Q: What does DFT-r2SCAN give for monoclinic LiNbO$_{2}$F$_{2}$ (space group P2$_{1}$/c, No. 14)?
A: The modulus of the niobium nuclear quadrupole coupling e²Qq/h is 39.5 MHz and the highest Nb NQR frequency is 6.42 MHz.

Q: What does DFT-r2SCAN give for tetragonal SrMnPdAs$_{2}$ (space group I$\bar{4}$m2, No. 119)?
A: The modulus of the manganese nuclear quadrupole coupling e²Qq/h is 13.9 MHz, the highest Mn NQR frequency is 3.69 MHz, the EFG V$_{zz}$ (As) is 13.3 ×10²¹ V/m², the asymmetry parameter η of the As EFG tensor is 0.78, the modulus of the arsenic nuclear quadrupole coupling e²Qq/h is 100 MHz and the highest As NQR frequency is 54.8 MHz.

Task: estimate the DFT-r2SCAN result for tetragonal Cs$_{2}$RbIrO$_{4}$ (space group I$\bar{4}$m2, No. 119).
Answer: modulus of the oxygen nuclear quadrupole coupling e²Qq/h 1.48 MHz and highest O NQR frequency 0.442 MHz

Task: estimate the r²SCAN+U result for orthorhombic BiCr$_{2}$TiO$_{8}$ (space group Cmmm, No. 65).
Answer: modulus of the chromium nuclear quadrupole coupling e²Qq/h 9.40 MHz, highest Cr NQR frequency 4.74 MHz, EFG V$_{zz}$ (Ti) -1.52 ×10²¹ V/m², asymmetry parameter η of the Ti EFG tensor 0.60, modulus of the titanium nuclear quadrupole coupling e²Qq/h 9.09 MHz and highest Ti NQR frequency 1.87 MHz

Q: What does r²SCAN+rVV10 give for orthorhombic BaCu$_{2}$ZrSe$_{4}$ (space group I222, No. 23)?
A: The modulus of the copper nuclear quadrupole coupling e²Qq/h is 37.7 MHz, the highest Cu NQR frequency is 18.9 MHz, the EFG V$_{zz}$ (Zr) is -2.42 ×10²¹ V/m², the asymmetry parameter η of the Zr EFG tensor is 0.76, the modulus of the zirconium nuclear quadrupole coupling e²Qq/h is 10.3 MHz and the highest Zr NQR frequency is 2.84 MHz.

Q: What does r²SCAN+rVV10 give for K2AsBr5 (space group I4mm)?
A: The modulus of the arsenic nuclear quadrupole coupling e²Qq/h is 67.4 MHz and the highest As NQR frequency is 33.7 MHz.

Task: estimate the DFT-r2SCAN result for tetragonal VNi$_{4}$Al$_{3}$ (space group P4/mmm, No. 123).
Answer: modulus of the nickel nuclear quadrupole coupling e²Qq/h 2.73 MHz and highest Ni NQR frequency 1.53 MHz

Q: What does DFT-r2SCAN give for monoclinic CsSF$_{5}$ (space group P2$_{1}$/m, No. 11)?
A: The modulus of the sulfur nuclear quadrupole coupling e²Qq/h is 23.1 MHz and the highest S NQR frequency is 11.6 MHz.